Formula	Space group	System	Functional	Remark	Result
HNEt2 adsorbed on bare Cu(111)	-	coverage 1.14 per nm², intact	r2SCAN+rVV10	-	substrate deformation energy E_def,sub 0.10 eV; distortion energy of the adsorbate, E_dist,ads 0.13 eV; adsorbate-slab interaction energy, excluding deformation energies -1.32 eV; nonlocal dispersion contribution to the adsorption energy -0.45 eV
perovskite SrTiO3 with 1 Ti for Sr and 1 Sr vacancy in 8 formula units	-	lowest arrangement found, stress-free, space group P1	r2SCAN+rVV10	not checked against measurements; functionals give different space groups	effective coordination number (ECoN) of Ti 5.2; Δr_max(Ti) from the ideal site 1.15 Å; Δr_max(O) from the ideal site 0.63 Å
formation of [In(C6H4O2)(H2O)4]⁺(aq) from [In(C6H5O2)(H2O)5]²⁺(aq) with release of H⁺ and H2O into solution	-	ligand, in any protonation state: catecholate	r2SCAN-D4/SMD//B3LYP-D4 with 12 explicit outer waters	the same calculation in ωB97M-V/SMD missed its lab check; the method's mean absolute error on like measurements is 2.6 log units	pKa value at 25 °C -1.3
bare monoclinic HfO2(-111)	-	one impact of a neutral 25 eV Cl atom, incident along the normal, on a line that passes 0.80 Å from O 1.2 Å below the top and 1.59 Å from Hf 1.2 Å below the top, slab at 0 K, at the moment of the greatest force on the projectile	r2SCAN molecular dynamics	one trajectory, not a mean	net force on the projectile 28.6 eV/Å; distance between the projectile and the nearest O atom 1.50 Å; instantaneous penetration depth of the projectile from the topmost host atom (negative above it) 0.39 Å; projectile kinetic energy Ek 7.26 eV
pristine Ru(0001)	-	ordered monolayer of the alkyne C8H6 (R-C≡CH → RCC* + ½ H2, R = phenyl), grafting density 3.97 molecules/nm², 2 per simulation cell	rev-vdW-DF2	-	average number of bonds to the surface 6 per molecule; average C–Ru bond length (molecule–surface) 2.17 Å
gaseous Te(NH2)(NEtMe)	-	name: amido(ethylmethylamido)tellurium	PBE0-D3(BJ)//ωB97X-D3(BJ)	not checked against measurements	vertical IE 7.88 eV; adiabatic electron affinity (AEA) 0.41 eV; VDE (anion) 1.63 eV
gas-phase reaction GeCl4 + H2S → GeCl3(SH) + HCl	-	-	ωB97M-V//PBE0-D3(BJ)	not checked against measurements	reaction enthalpy change, ΔH_rxn (298 K) 14.8 kJ/mol; reaction Gibbs energy, ΔrG, at T = 298 K and p = 1 bar 10 kJ/mol; reaction Gibbs energy, ΔrG, at T = 500 K and p = 1 bar 7 kJ/mol; reaction Gibbs energy, ΔrG, at T = 700 K and p = 1 bar 4 kJ/mol
amorphous indium gallium zinc oxide with an atomic ratio of In:Ga:Zn = 4:1:1	-	O atom (bonded to 3 In; to 4 In without the defect; 3.33 Å from the defect) at an O vacancy holding one H (charge +1; as H on metal; the missing O was bonded to 4 In; nearest metals In at 2.0 Å, In at 2.3 Å, In at 2.6 Å, In at 2.6 Å and In at 3.5 Å)	r2SCAN	not checked against measurements; a learned potential made the glass; without the cell's charged background, about 0.2 eV higher per unit of positive charge; with the core hole its sign may differ	O 1s binding energy shift in the initial-state approximation, relative to the O mean in the pristine film 0.04 eV; initial-state contribution to the O 1s binding energy shift, referenced to the same atom with no defect present -0.04 eV
Cu–Tc pair (neutral atoms, isolated)	-	lowest-energy spin-unrestricted solution found	scalar-relativistic r2SCAN	-	Nα − Nβ at R = 2.2 Å 6
Au3K2	Immm, No. 71	r²SCAN geometry, a < b < c setting	r2SCAN + spin-orbit coupling	-	ballistic-limit conductance per cross-sectional area, current crossing the (001) plane 0.123 ×10¹⁵ S/m²; ballistic-limit conductance per cross-sectional area, current crossing the (100) plane 0.282 ×10¹⁵ S/m²; ballistic-limit conductance per cross-sectional area, current crossing the (010) plane 0.301 ×10¹⁵ S/m²; ballistic-limit conductance per cross-sectional area, current crossing the (110) plane 0.333 ×10¹⁵ S/m²; ballistic-limit conductance per cross-sectional area, current crossing the (101) plane 0.271 ×10¹⁵ S/m²; ballistic-limit conductance per cross-sectional area, current crossing the (011) plane 0.280 ×10¹⁵ S/m²
the reaction AlH(CH3)2* + RhCl(PF3)2* → AlH(CH3)2Cl* + Rh(PF3)2* on Al/Rh-terminated RhAl(110)	-	-	harmonic transition-state theory on RPBE//rev-vdW-DF2	a bond is so stretched that an adsorbate may be little more than its pieces; the barrier may be far too high, as the path may not begin at the reactant's lowest pose; only an estimate, as no saddle converged	200 °C forward rate constant per site at unit coverages, log10(k/s⁻¹) -6.2; 300 °C forward rate constant per site at unit coverages, log10(k/s⁻¹) -3.1; 400 °C forward rate constant per site at unit coverages, log10(k/s⁻¹) -1.0; log10 kb (s⁻¹ per site, unit coverages) at 300 °C -9.1
reduced-density amorphous InGaZnO4 (ρ = 5.53 g cm⁻³)	-	O atom (neighbours Zn at 1.91 Å (which has 3 O), Ga at 1.93 Å (4 O), Zn at 2.12 Å (4 O), In at 2.26 Å (5 O); 2.48 Å from the defect) at an O vacancy (charge +2; the missing O was bonded to 2 In and 1 Zn; nearest metals In at 2.2 Å, In at 2.4 Å, Zn at 2.6 Å, Zn at 3.7 Å and Zn at 3.7 Å)	HSE06 ΔSCF on r2SCAN geometries	not checked against measurements; a learned potential made the glass; without the cell's charged background, about 0.2 eV higher per unit of positive charge	O 1s binding energy relative to the average for oxygen in the defect-free film 0.70 eV
gas-phase ion-pair formation e⁻ + Mo(CO)3(PMe3) → Mo(CO)2(PMe3)⁻ + CO⁺ + e⁻	-	-	r2SCAN-D4//ωB97X-D3(BJ)	not checked against measurements	0 K thermochemical threshold energy 15.02 eV
an adlayer of atomic C on Si-terminated Mo3Si(110)	-	1.35 nm² cell	rev-vdW-DF2	not checked against measurements; the surface itself rearranges	average formation energy per adsorbate with respect to CH4 and H2 gases, 8.9 adsorbates/nm² 1.97 eV; average formation energy per adsorbate with respect to CH4 and H2 gases, 9.6 adsorbates/nm² 2.00 eV; average formation energy per adsorbate with respect to CH4 and H2 gases, 10.3 adsorbates/nm² 2.04 eV; average formation energy per adsorbate with respect to CH4 and H2 gases, 11.1 adsorbates/nm² 2.06 eV; average formation energy per adsorbate with respect to CH4 and H2 gases, 12.6 adsorbates/nm² 2.13 eV
a shorted capacitor of polar (Pca21) Hf0.5Zr0.5O2 (001) between RuAl(110) electrodes	-	8 cation planes thick, ordered alloy, CsCl-type RuAl strained to fit the film, abrupt single-domain model, polarization counted from cubic fluorite, polarized from bottom to top, with one O vacancy in the outermost layer at the bottom interface, one per 79 Å², neutral cell, planes counted from the interface that the polarization points away from	r2SCAN+rVV10	not checked against measurements	cation ⟨q_Bader⟩ in cation layer 7 2.66 e; cation ⟨q_Bader⟩ in cation layer 8 2.34 e
PF3 adsorbate on Co(0001)	-	-	optB88-vdW//rev-vdW-DF2	the same calculation in rev-vdW-DF2 missed its lab check on binding energies	G_ads (harmonic), 10 Pa, 200 °C -0.22 eV; G_ads (harmonic), 10 Pa, 300 °C 0.03 eV; G_ads (harmonic), 10 Pa, 400 °C 0.27 eV
Ag(111) with 0.9 Cl per nm² on its terrace	-	etch step *AgCl + *Cl → AgCl2(g) (the Ag is an adatom, and takes Cl from the terrace), 1.15 nm² cell	r2SCAN+rVV10	not checked against measurements; the open-shell product is less sure	ΔEr for forming the separated products 3.81 eV; E_des(product) 3.81 eV; ΔE_des of the volatile product from its most stable adsorbed configuration located 3.94 eV
H-covered Si(001)-2×1	-	reaction Si3H8(g) + H* → Si2H5* + SiH4(g) (exchange with a surface group; the molecule's Si atom gives one of its own H atoms to the leaving group, and takes the surface's) at a surface Ge atom next to Si, 2.36 nm² cell	transition-state theory on ωB97M-V//r2SCAN+rVV10 with a CCSD(T) cluster correction	not checked against measurements	log10[k(800 °C)/s⁻¹], starting from the adsorbed state 4.0; log10[k(1000 °C)/s⁻¹], starting from the adsorbed state 5.4
pristine Ir(111)	-	Ge atom (in GeH3; bonded to 3 H, and to Ir of the surface) of the adsorbed product of the step GeH4 → GeH3* + H*, adsorbed at a surface density of 0.98 × 10¹⁴ per cm²	PBEsol ΔSCF on r2SCAN+rVV10 geometries	its lab check passed, but had no case like this; a 3p hole stands in for the 3d one; the product may have lower forms	Ge 3d5/2 binding energy (referenced to the Fermi level, calibrated to one measured line) 28.67 eV
decomposition Rh(CH2CHCH2)(CO)2* → Rh(CH2CCH2)(CO)2* + H* over MnP-structured RhSi (011), Si termination, axes b < a < c	-	-	r2SCAN+rVV10//rev-vdW-DF2	this method puts whole depositions too far uphill	ΔE_rxn (species adsorbed separately) -0.19 eV
gaseous WCl5(C2H4)⁻	-	triplet, anion of: pentachloro(ethylene)tungsten	ωB97M-V//ωB97X-D3(BJ)	the singlet is spin-contaminated, so the true gap may differ much	singlet–triplet electronic energy gap (ES − ET) 0.20 eV
amorphous indium gallium zinc oxide with an atomic ratio of In:Ga:Zn = 1:3:2	-	O atom (bonded to 1 Ga and 3 Zn at 1.87 to 2.43 Å), defect-free quenched configuration #7	r2SCAN with semicore states	such values missed their lab check; a learned potential made the glass	¹⁷O quadrupole coupling constant (C_Q) 2.93 MHz
gas-phase reaction Be(NEt2)2 → Be(NEt2) + NEt2	-	-	a collision-limit estimate on PBE0-D3(BJ)	not checked against measurements	maximum possible log10 k∞ at 200 °C, k∞ in s⁻¹ -25.9; maximum possible log10 k∞ at 300 °C, k∞ in s⁻¹ -17.9; maximum possible log10 k∞ at 400 °C, k∞ in s⁻¹ -12.3
charge-compensated Fe-doped tetragonal Hf0.5Zr0.5O2 (P42/nmc) with Fe on 6.25% of cation sites and vacancies on 1.56% of O sites	-	σ = 0, single SQS configuration, Hf15Zr15Fe2O63	r2SCAN+rVV10	not checked against measurements	calculated E_gap (counting any defect levels) 2.23 eV